Calculated properties

DFT (LDA) run on 2H-WSSe, ultrathin sheet, 3-layer slab (remark: doubtful) finished: electron affinity = 5.55 eV
DFT-r2SCAN run on rhombohedral Bi₂Te₂S (R3m), ultrathin sheet, 2-layer slab (remark: doubtful) finished: electron affinity = 4.03 eV
PBE+D3 run on Si₃H, ultrathin sheet finished: electron affinity = 3.79 eV
PW91 run on Zn2SSe (R3m), (11-20) surface, 3.9 Å film finished: electron affinity = 3.32 eV
HSEsol run on hexagonal boron nitride (BN) (P-6m2), ultrathin sheet, 2-layer slab (remark: doubtful) finished: electron affinity = 0.94 eV [experimental value: BN (cubic, F-43m): electron affinity -0.3 eV]
PBE+D3(BJ) run on orthorhombic PbSn₃O₈ (Cmmm), (010) face, 10.3 Å slab finished: electron affinity = 6.84 eV
WC run on rhombohedral SiGe (R-3m), (0001) face, 6.4 Å thick hydrogen-passivated film finished: electron affinity = 3.20 eV
DFT (LDA) run on WPCl, sheet (remark: doubtful) finished: electron affinity = 5.76 eV